Crystal; Space group; Case; Functional; Remark; Result
amorphous Ga-Zn oxide (Ga:Zn = 2:1); -; "O atom (neighbours Ga at 1.86 Å (which has 3 O), Zn at 1.92 Å (4 O), Ga at 1.94 Å (5 O); 4.65 Å from the defect) at an O vacancy holding one H (charge 0; as H on metal; the missing O was bonded to 3 Ga; nearest metals Ga at 2.2 Å, Ga at 2.3 Å, Ga at 2.4 Å, Ga at 2.7 Å and Zn at 3.0 Å)"; DFT (r2SCAN); "not checked against measurements; a learned potential made the glass; this form is never the stable one in HSE06"; "one-third of the trace of the ¹⁷O hyperfine tensor -74.0 MHz; principal ¹⁷O hyperfine coupling constant of smallest magnitude -56.0 MHz; intermediate-magnitude principal value of the ¹⁷O hyperfine tensor -56.0 MHz; oxygen-17 principal hyperfine parameter A of largest magnitude -111 MHz"
elementary step CH₂C* → CH₂* + C* on CoSi₂(110) with mixed Co/Si termination; -; -; harmonic transition-state theory on RPBE//rev-vdW-DF2; -; "log10 k_fwd (s⁻¹) at 200 °C -3.5; log10 k_fwd (s⁻¹) at 300 °C -0.6; log10 k_fwd (s⁻¹) at 400 °C 1.5; lg(k_rev/s⁻¹) at 300 °C, site-normalised, unit coverages 0.5"
bare GeO₂ rutile (110); -; etch step Br2(g) → Br (on 1 Ge) + Br (on 1 O) (Br2 breaking its Br-Br bond), 1.07 nm² supercell; RPBE//r2SCAN+rVV10; "not checked against measurements; may be too low, as electrons may enter the slab's coarsely sampled conduction band; sensitive to the slab's thickness"; "activation energy E_a with respect to the adsorbed reactant state 1.41 eV; barrier height relative to the separated reactants 1.49 eV; reverse activation energy 0.79 eV; overall barrier height (largest energy of any state relative to any preceding state) 1.49 eV"
sinoite (Si₂N₂O); -; O(N) defect, total magnetic moment 0 μB for q = +1 and 1 μB for q = 0; hybrid DFT (HSE06); one charge is never the lowest (negative U); "(0/1+) charge transition level above the VBM 4.66 eV; (0/1+) charge transition level below the CBM 1.94 eV"
bulk ZnTe (F-43m) in which 3.12% of the zinc sites are occupied by gallium (impurity density 5.6×10²⁰ cm⁻³); -; periodically repeated neutral impurity, at the pure host's r2SCAN+rVV10 lattice constants, SOC not included; LAK on r2SCAN geometries; not checked against measurements; "doped-to-undoped conduction band velocity ratio at the filling level for one electron per dopant, corrected for supercell band folding 0.96; spectral weight retained by the unfolded CB at the energy that one electron per dopant would fill it to 81 %; fraction of conduction-band weight on gallium at the level one electron per dopant would fill to 1.5 %; CB weight on replaced host atom (undoped, at E_F for n = N_dopant) 1.7 %"
solid Ca(C13H25N2)2 (C13H25N2 has SMILES CC(=CC(C)=NC(C)(C)C)[N-]C(C)(C)C); -; molecular crystal, space group P21/c, 4 formula units per primitive cell, hypothetical packing copied from the Sr analogue; r2SCAN-D4//rev-vdW-DF2; the same calculation in rev-vdW-DF2 missed its lab check on differences between like compounds; "magnitude of the static lattice energy (vibrations neglected) 127.3 kJ/mol; sublimation enthalpy at 298 K, estimated as the static lattice energy magnitude minus 2RT 122.3 kJ/mol; D4 dispersion contribution to the static sublimation energy 95.4 kJ/mol"
N on O's site with added H near the interface of amorphous Al2O3 on amorphous InGaZnO4; -; 0.2 Å into the amorphous InGaZnO4 from interface 1; DFT (r2SCAN); "one site in one model; a metastable level in HSE06; the glass itself may hold the carrier; the passivant doesn't stay bonded at the defect; the same calculation in HSE06 missed its lab check"; E_t − E_v (+1/0), a-InGaZnO₄ 0.34 eV
dissociation of adsorbed CH₃CHC into adsorbed CH₂CHC and H on Mo/Si-terminated tetragonal MoSi₂(110); -; -; optB88-vdW//rev-vdW-DF2; not checked against measurements; energy change of the surface reaction, each species adsorbed on its own 0.18 eV
Ti₅Si₃; P6₃/mcm; Bi diffusing by the vacancy mechanism, Ti sublattice, paired with V_Ti, rich limits at the elemental references or the onset of spontaneous vacancy formation, other compounds not considered; optB86b-vdW on r2SCAN geometries; "the same calculation in r2SCAN missed its lab check; diffusion in real samples may be far faster"; "E_a for diffusion, equilibrium c_v, Ti-rich 4.84 eV; E_a for diffusion, equilibrium c_v, Si-rich 3.60 eV"
(101)-oriented alpha-cristobalite SiO₂ with 4.9 Q3 Si-OH surface sites per nm²; -; "band of the bend of OH bonded to Hf and Si (the lower in wavenumber of 2 such; one mode per cell) at the reacting site before the step Hf-O-H* + ZnEt2 → Hf-O-ZnEt* + C2H6 (earlier: HfCl4 binds at O-H and loses Cl as HCl, then H2O replaces the grafted group's Cl with OH, releasing HCl (three times)), 1.6 nm² supercell"; rev-vdW-DF2; "not checked against measurements; less sure, as it couples to atoms that were held"; infrared intensity I_⊥ (per cell, field perpendicular to the surface plane) 27 km/mol
amorphous In-Ga-Zn oxide (In:Ga:Zn = 2:1:2); -; "Ga atom (bonded to 4 O; 3.82 Å from the defect) at interstitial H (charge -1; as a hydroxyl; nearest metals Zn at 2.4 Å, In at 2.5 Å, Zn at 2.7 Å, In at 2.9 Å and In at 3.0 Å)"; HSE06 on r2SCAN geometries; "such values missed their lab check; a learned potential made the glass; it may ionize in a larger cell; metals trap two of the electrons, and in HSE06 such forms are almost never as stable as charge +1"; ⁷¹Ga quadrupolar coupling constant C_Q 18.1 MHz
pre-reaction complex of the gas-phase protolysis PtF₆ + PH₃ → Pt(PH₂)F₅ + HF; -; triplet spin state; PW6B95-D3(BJ)//ωB97X-D3(BJ); "not checked against measurements; a run didn't converge; strong spin-orbit coupling is left out"; relative enthalpy at 298 K (vs. separated reactants) -176.1 kJ/mol